DFT results

Crystal; Symmetry; Case; Functional; Result
Mn2CoIn; F-43m; -; PBEsol+DMFT; "long-time d-shell moment in the paramagnet (maximum over sites) 3.273 μB; largest instantaneous d-electron local moment 3.494 μB"
CrPtPd6; P4/mmm; -; PBEsol+DMFT; "long-time d-shell moment in the paramagnet (maximum over sites) 4.069 μB; largest instantaneous d-electron local moment 4.202 μB"
Nb3As2; P4/m; -; PBEsol+DMFT; "long-time d-shell moment in the paramagnet (maximum over sites) 0.215 μB; largest instantaneous d-electron local moment 1.766 μB; quasiparticle mass renormalisation 1.131"
Ni3In; Pm-3m; +1.5% shear strain between [001] and [110]; PBEsol+DMFT; "long-time d-shell moment in the paramagnet (maximum over sites) 0.202 μB; largest instantaneous d-electron local moment 1.000 μB; quasiparticle mass renormalisation 1.903"